Simulation summary

Within PBEsol+DMFT, L21 Co2MnGa is found to have a largest lasting moment of a d shell in the paramagnet of 3.238 μB and a largest instantaneous moment of a d shell of 3.461 μB.